According to GGA-PBE, Pb2SnTiO6 [P4/mmm] (at 2 GPa) (remark: doubtful) has a me* of 0.70 m0.
At the BLYP level, ZrHfSr2O6 [I4/m] shows a me* of 0.69 m0.
According to GGA-PBEsol, MgKSb [P4/nmm] has a me* of 0.28 m0.
According to GGA-PBE, a 2D form of SnHfSeS3 (+1.6% uniaxial strain in its plane, at right angles to a shortest lattice vector) (remark: doubtful: the gap is so narrow that the bands may be inverted) has a me* of 0.37 m0.
At the r²SCAN level, GaN (+2% biaxial strain in the (0001) plane) shows a me* of 0.17 m0. Measurements on unstrained GaN (wurtzite, P63mc) find an electron mass of 0.2 m_e (300 K).
According to GGA-PBEsol, ZrSi4C5 [P3m1] has a me* of 0.70 m0.
According to GGA-PBE, AgNaH2S2 [Pccm] has a me* of 0.32 m0.
At the r²SCAN level, SnGe3SSe3 [R3m] shows a me* of 0.43 m0.
According to GGA-PBEsol, Zn2Sc2S5 [P-3m1] has a me* of 0.38 m0.
According to GGA-PBEsol, Nb2Pd3Se8 [Pbam] (at 3 GPa) has a me* of 0.49 m0.
According to GGA-PBEsol, GeC3O8 [C2] has a me* of 0.87 m0.
According to GGA-PBE, NbTaK2O6 [P4/mmm] has a me* of 0.41 m0.
At the GGA-PBEsol level, Fe2Si3 [P-4c2] (remark: doubtful: the gap is so narrow that the bands may be inverted) shows a me* of 2.03 m0.
According to GGA-PBEsol, ordered Ga0.5Al0.5N [P3m1] (+2% biaxial strain in the (0001) plane, other dimensions held) has a me* of 0.22 m0.
According to GGA-PBEsol, Al4PAs2Sb [P3m1] has a me* of 0.18 m0.
At the GGA-PBEsol level, a sheet of PtTe2 (remark: doubtful) shows a me* of 0.21 m0.